DFT results

compound, space group, case, method, remark, result, measured
Gd₀.₂₅Dy₀.₇₅VO₃, No. 62, configurationally random alloy, r²SCAN+U, -, "average magnitude of the local Gd spin moment (atomic spheres, Dy 4f moments excluded) 6.84 Bohr magnetons; average magnitude of the local V spin moment (atomic spheres, Dy 4f moments excluded) 1.51 Bohr magnetons", -
ZnNi(CN)4, P42/mcm, "(100) surface, ending in half a plane of Zn over 2 N, from the bulk band edges", hybrid DFT (HSE06), -, VBM depth below vacuum 8.42 eV, -
MgHg2S3, Cmc21, Hg vacancy, r²SCAN+rVV10 with HSE06 band edges, further charges may be stable, (2-/0) defect level above the top of the valence band 0.81 eV; (2-/0) defect level below the bottom of the conduction band 0.94 eV, -
Ba₂LaBiO₆, No. 12, Bi antisite on the La site (Bi_La), hybrid DFT (HSE06), further charges may be stable, (0/2+) defect level above the top of the valence band 1.65 eV; (0/2+) defect level below the bottom of the conduction band 1.85 eV, -
alpha-FeSO4, Cmcm, -, r²SCAN+U, -, ΔE_hull 0.0 meV atom⁻¹; crystallographic density D_x 3.61 g/cm^3, "density = 3.65 g/cm³ (α, CrVO4 type, powder, X-ray density)"
ZnO, P63mc, "(21-30) surface, ending in ZnO over Zn2O2", DFT (r2SCAN), -, theoretical energy gap at the surface 1.04 eV, -
Ba3Sn2O7, I4/mmm, Ba on Sn's site, r²SCAN with HSE06 band edges, further charges may be stable, zero-phonon energy for electron capture at a centre of charge -1 1.61 eV; Franck–Condon shift for electron capture at charge -1 0.69 eV; mean energy of the phonons coupled to electron capture by a center of charge -1 46 meV; lower limit on the Huang–Rhys factor for electron capture by a center of charge -1 15.0; configuration-coordinate crossing-point barrier for electron capture by the -1 charge state 0.31 eV; PL band maximum ħω_max for radiative capture of a CBM electron in charge state -1 0.92 eV, -
monoclinic Ga₂O₃, -, Be–Mg defect pair (Be_Ga–Mg_Ga), DFT (r2SCAN), -, minimum energy found with respect to the nearest pair for charge -2 and defect–defect distance 4.47 Å -0.10 eV, -
Na₃AsS₃, No. 198, "F atom occupying a S lattice site (F_S), at the defect's most favorable μ limit", r²SCAN with HSE06 band edges, -, defect formation enthalpy with the Fermi energy at midgap 1.34 eV, -
Y2Hf2O5Se2, I4/mmm, "O on Se's site, in the growth that favours it most", r²SCAN with HSE06 band edges, -, charge-state 0 formation energy (E_F at the VB maximum) 1.71 eV, -
TiSnO₃(011), No. 11, "outermost layer Sn, subsurface O, from the bulk band edges", hybrid DFT (HSE06), -, VBM depth below vacuum 5.87 eV, -
BiCu₃S₃(010), No. 19, "outermost layer CuS, subsurface Cu, from the bulk band edges", hybrid DFT (HSE06), -, electron affinity χ 4.15 eV, -
Sr₃Sc₂O₆, No. 139, interstitial Sc (Scᵢ), hybrid DFT (HSE06), -, (2+/3+) defect level above the top of the valence band 2.99 eV; (2+/3+) defect level below the bottom of the conduction band 1.05 eV, -
Ba₂AgF₈(112), No. 71, "outermost layer F, subsurface Ba", DFT (r2SCAN), -, vertical relaxation of surface fluorine (negative towards the centre of the slab) 0.23 Å, -
α-quartz SiO₂, No. 154, Mg–Li defect pair (Mg_Si–Liᵢ), DFT (r2SCAN), the host may rearrange around Mg_Si–Li_i(+2), (+/2+) defect level above the top of the valence band -0.57 eV, -
Sr(NO₃)₂, No. 205, "F atom occupying an O lattice site (F_O), μ_i fixed by the host's decomposition phases", r²SCAN with HSE06 band edges, -, charge-state +1 formation energy (E_F at the VB maximum) 1.31 eV; charge-state 0 formation energy (E_F at the VB maximum) 2.44 eV; charge-state -1 formation energy (E_F at the VB maximum) 6.06 eV, -